Simulation summary

Calculations on Mg$_2$V$_2$Nb$_2$O$_9$ (P-3c1, trigonal) with PBE+U yield an a-axis lattice constant of 5.259 Å and a unit cell dimension c of 14.39 Å.

Calculations on Ta5P6 (P63/mcm) (+2% uniaxial strain along [11-20]) with GGA-PBE yield an a-axis lattice constant of 6.058 Å, a unit cell dimension c of 11.70 Å, a D$_{calc}$ of 9.629 g/cm3, a mean NN distance of 2.511 Å, a minimum first-shell coordination distance d$_{min}$ of Ta of 2.508 Å and a longest Ta bond length in the first coordination shell of 2.603 Å.